First-principles data

α-Al2O3(0001) after fluorination, with 15.3 F atoms/nm² in bridge sites, surface Al atom (bonded to 2 F and 3 O, and to C of the adsorbate; 0.8 Å below the adsorbate-free surface's top heavy atom) beside reacted CH2 (turned into CH2F (with F from the slab, on Al)), coverage 0.73 per nm² by r2SCAN on r2SCAN+rVV10 geometries (remark: other products may be lower) => Bader charge of Al (ground state) 2.49 e, Bader charge of Al (with the core hole, counting its charge) 2.85 e